Simulation summary

HISS run on zinc-blende GaP, lithium atom occupying a gallium lattice site (Li_{Ga}), spin magnetic moments of 1 and 0 μB in charge states -1 and -2, respectively (remark: this method missed its lab check) finished: (-/2-) thermodynamic transition level above the valence band edge = 0.61 eV, (-/2-) thermodynamic transition level below the conduction band edge = 1.93 eV
harmonic transition-state theory on r²SCAN+rVV10//rev-vdW-DF2 run on the reaction CHCHCCHCH2CHC* + O* → CCHCH2CHCCHC* + OH* on Pt(111) (remark: the same calculation in rev-vdW-DF2 missed its lab check on barriers) finished: log10 of the forward rate constant in s⁻¹ at 200 °C, per site at unit coverages = -3.7, log10 of the forward rate constant in s⁻¹ at 300 °C, per site at unit coverages = -0.7, log10 of the forward rate constant in s⁻¹ at 400 °C, per site at unit coverages = 1.4, log10 of the backward rate constant in site⁻¹ s⁻¹ at 300 °C and unit coverages = 0.9
ωB97M-V//ωB97X-D3(BJ) run on gas-phase ion-pair formation e⁻ + CoH(cod) → Co(cod)⁺ + H⁻ + e⁻, cod: 1,5-cyclooctadiene (remark: not checked against measurements; a ground state's spin is unsure) finished: thermodynamic threshold (T = 0 K) = 7.17 eV
DFT (PBEsol) run on tetragonal Al₂Cu [I4/mcm], randomly placed Ar atoms on Al sites, Al-site fraction 4%, overall site fraction 2.9/100 (remark: many defects may have changed form on relaxing) finished: DOS at EF = 0.33 states/(eV atom)
HSE06 hybrid DFT run on Ge vacancy near the HfO₂/Ge(001) interface, interface 1: upper (001) face of Ge next to HfO₂, distance into Ge: 3.2 Å, site coordination: 4 Ge (remark: one site in one model) finished: total spin moment in charge state +2 = 0.00 μ_B, d(Ge–Ge), shortest across the vacancy in the +2 charge state = 3.34 angstrom
HSE06 hybrid DFT run on periclase (MgO), sulfur interstitial (Sᵢ), lowest-energy structure on the migration pathway (remark: a rival form or path lies close; not checked against measurements) finished: defect relaxation volume in charge state +2 at EF = E_VBM = 30.0 Å^3, charge-state +2 relaxation volume, Fermi level pinned to the conduction band edge = 50.7 Å^3
PBEsol on HSE06 geometries run on wurtzite AlN [P6₃mc], yttrium-oxygen pair (Y_{Al}–O_{N}), charge 0, spin 1/2, about C1 symmetry, nucleus: Y with 4 N at 2.14 to 2.92 Å and 1 O at 2.22 Å, part of the defect, 2.99 Å from the atom with the most spin (remark: this charge is never the stable one) finished: N↑ − N↓ in the atom's Voronoi cell = 0.188 electrons
rev-vdW-DF2 run on the reaction chd* → cyclo[CH2CHCHCHCHCH]* + H* on Mo(110) precovered with 1.7 PhEt per nm², 1.75 nm² cell, PhEt: ethylbenzene, chd: 1,3-cyclohexadiene (remark: this method missed its lab check on clean surfaces' barriers; the layer rearranges into a higher form than its reference, and a lower one may exist; the search may have missed a lower arrangement of the layer; the clean surface's cell may differ in width) finished: transition-state destabilisation relative to the clean surface, both energies referenced to the gas (positive = less stable) = 0.49 eV
transition-state theory on rev-vdW-DF2 with r²SCAN+rVV10's prefactor run on lone Na adatom on Cl/Si(111) with every first-layer Si atom bearing one Cl (remark: the same calculation in r2SCAN+rVV10 missed its lab check on barriers) finished: hopping rate per path in the easiest direction at 25 °C = 1.1e+10 s⁻¹, hopping rate per path in the easiest direction at 100 °C = 3.6e+10 s⁻¹, hopping rate per path in the easiest direction at 250 °C = 1.4e+11 s⁻¹
r²SCAN ΔSCF run on amorphous InGaZnO_x (In/Ga/Zn molar ratio 2/1/1), Ga atom (with a share of the trapped electrons; neighbours O at 1.85, 1.90 and 1.90 Å; nearest metal Ga at 2.43 Å; 1.11 Å from the defect) at an O vacancy (charge 0; the missing O was bonded to 1 In and 2 Ga; nearest metals Ga at 1.1 Å, Ga at 1.7 Å, In at 2.6 Å, In at 3.0 Å and Zn at 3.3 Å) (remark: not checked against measurements; a learned potential made the glass) finished: EB(Ga 2p) − ⟨EB(Ga 2p, defect-free film)⟩ = -0.51 eV
r²SCAN+rVV10 run on non-crystalline LaAlO₃, reaction Al-O + H2 → Al-H + H-O of one molecule with one Al-O bond, for a representative 1.81 Å bond between the Al under attack (bound to 5 O) and the leaving-group O (bound to 2 Al and 1 La, at 114° and 125° to the bond) (remark: this method missed its lab check on reaction energies; a learned potential made the glass; other bonds change too; the search is unsure in glasses with a metal; the attacked bond doesn't fully break) finished: product-state energy with the free molecule plus empty glass as the zero of energy (negative = more stable) = 1.62 eV
r2SCAN meta-GGA run on 4H-CSi [P6₃mc], carbon-boron pair (Cᵢ–B_{Si}), most stable geometry for each charge state (remark: not checked against measurements) finished: defect relaxation volume for q = 0 = 2.9 Å^3, dE_f/dε for biaxial strain in the (001) plane, tension positive, q = 0 = -89 meV/%, rate of change of the formation energy with uniaxial-stress tensile strain along [100], q = 0, lowest value over orientations = -99 meV/%, maximum ∂E_form/∂ε over orientations, uniaxial tension along [100] with lateral relaxation, charge state 0 = 92 meV/%
rev-vdW-DF2 run on reaction Si3H8* → SiH3SiH2SiH2* + H* on Si-terminated MnP-type RhSi(011) (axes b < a < c) precovered with 4.4 PF3 per nm², periodic surface cell of 1.58 square nanometres (remark: this method missed its lab check on clean surfaces' barriers; the saddle has no imaginary mode on a rigid slab; the clean surface was searched harder than the layer; it binds differently on the clean surface) finished: transition-state destabilisation relative to the clean surface, both energies referenced to the gas (positive = less stable) = 0.76 eV
r²SCAN with HSE06 band edges run on cubic MgSe₄Zn₃ [P4̄3m], aluminum atom occupying a zinc lattice site (Al_{Zn}), chemically ordered alloy (remark: this method missed its lab check) finished: highest stable charge state = 1 e, lowest thermodynamically stable charge state = 0.00 e
r²SCAN+rVV10 run on single Cu adatom on Ga-substituted Al(111) (Ga in 1/4 of the top layer) (remark: not checked against measurements; the adatom is metastable, as it's lower once it enters or rearranges the surface; the added element's arrangement is assumed) finished: activation energy for adatom hopping along the easiest direction = 0.103 eV, adatom–substrate atom exchange barrier = 0.196 eV
DD-PBE0 on HSE06 geometries run on monoclinic Ga₂O₃, hydrogen-calcium pair (Hᵢ–Ca_{Ga}), charge +1, spin 1/2, on the Ga site with 6 O at a mean 2.00 Å, about C1 symmetry, nucleus: O with 2 Ga at 1.90 to 2.07 Å and 1 Ca at 2.31 Å, with the most spin finished: ¹⁷O Fermi contact term = -57.1 MHz, anisotropic ¹⁷O hyperfine coupling constant b (A∥ = a + 2b) = -127 MHz, ¹⁷O quadrupolar coupling constant CQ = -14.3 MHz, N↑ − N↓ in the atom's Voronoi cell = 0.861 electrons
r²SCAN+rVV10 run on hydroxylated m-ZrO₂(001) (7.5 bridging OH nm⁻²), reaction O-H* + AlEt3 → O-AlEt2* + C2H6 (first ligand exchange), 1.07 nm² simulation cell (remark: this method missed its lab check on barriers; the path ends above the lowest product, and the step's own rise may be far lower) finished: maximum uphill energy along the full pathway through desorption, from any state to any later one = 0.34 eV
r²SCAN on HSE06 geometries run on diamond-cubic Ge, sulfur-aluminum pair (S_{Ge}–Al_{Ge}), at the measured lattice, charge 0, spin 1/2, about C3v symmetry, nucleus: S with 1 Al at 2.41 Å and 3 Ge at 2.51 to 2.52 Å, part of the defect, 2.51 Å from the atom with the most spin (remark: the cell is far too small for this state; sensitive to the k-mesh; the isotropic part lacks core polarization) finished: isotropic ³³S hyperfine constant = 248 MHz, anisotropic ³³S hyperfine parameter b (A∥ = a + 2b) = 4.67 MHz
r²SCAN+rVV10 run on amorphous Nb2O5, reaction Nb-O + CH3OH → Nb-OCH3 + H-O of one molecule with one Nb-O bond, at one 1.83 Å bond picked as typical, with the attacked Nb bonded to 5 O, and the leaving O to 2 Nb at an angle of 136° to the bond (remark: a learned potential made the glass; other bonds change too; the attacked bond doesn't fully break; includes a lasting rearrangement of the glass; the search may have missed a lower form) finished: ZPE correction to the TS energy (relative to the gas-phase molecule and the empty glass) = -0.05 eV, ZPE-corrected minus uncorrected reaction energy (both measured from the free gas and the empty glass) = 0.07 eV
HSE06 on r²SCAN geometries run on amorphous InGaZnO_x (In/Ga/Zn molar ratio 3/1/1), O atom (bonded to 4 In; 3.15 Å from the defect) at an O vacancy holding one H (charge -1; as H on metal; the missing O was bonded to 3 In and 1 Zn; nearest metals In at 2.0 Å, Zn at 2.2 Å, In at 2.3 Å, In at 2.3 Å and Ga at 3.0 Å) (remark: such values missed their lab check; a learned potential made the glass; it may ionize in a larger cell; metals trap two of the electrons, and in HSE06 such forms are almost never as stable as charge +1; includes a lasting rearrangement of the glass) finished: C_Q(¹⁷O) = -1.57 MHz
HSE06 hybrid DFT run on Zn₂SnO₄ [P4₁22, tetragonal], Sn-site Er finished: minimum Er–O interatomic distance in charge state +1 = 2.15 angstrom, distance of the Er atom from the lattice site, charge +1 = 0.27 angstrom, minimum Er–O interatomic distance in charge state -1 = 2.16 angstrom, distance of the Er atom from the lattice site, charge -1 = 0.11 angstrom
r2SCAN meta-GGA run on alpha-Al₂O₃ [R3̄c], silicon-carbon pair (Si_{Al}–C_{Al}), charge -1, C1 symmetry, local vibrational mode: the 4th highest of 5 finished: kinetic energy distribution (KED) fraction for the C atom in the defect = 0.46, squared amplitude of the normalised mass-weighted eigenvector on one O atom at a distance of 1.42 Å from the defect C = 0.17, squared amplitude of the normalised mass-weighted eigenvector on one O atom at a distance of 1.45 Å from the defect C = 0.13, kinetic energy distribution (KED) fraction for the Si atom in the defect = 0.02, polar angle θ of the displacement relative to c (defect C) = 79 deg
transition-state theory with Eckart tunneling on PBE0-D3(BJ)//ωB97X-D3(BJ) run on reaction of CoCl₂ with SiH₂Cl₂ to form Co(SiHCl₂)Cl and HCl in the gas phase (remark: not checked against measurements) finished: log10 rate constant (cm3 molecule-1 s-1, 100 °C, high-P limit) = -30.8, log10 rate constant (cm3 molecule-1 s-1, 200 °C, high-P limit) = -27.0, log10 rate constant (cm3 molecule-1 s-1, 300 °C, high-P limit) = -24.5, log10 rate constant (cm3 molecule-1 s-1, 400 °C, high-P limit) = -22.7
r²SCAN on HSE06 geometries run on wurtzite GaN [P63mc], Ca on Ga's site next to Mg on Ga's site, charge 0, spin 1, about C1 symmetry, nucleus: Ca with 4 N at 2.19 to 2.27 Å, part of the defect, 2.23 Å from the atom with the most spin (remark: the isotropic part lacks core polarization) finished: ⁴³Ca Fermi-contact hyperfine constant = -9.34 MHz, anisotropic ⁴³Ca hyperfine constant b (A∥ = a + 2b) = -2.86 MHz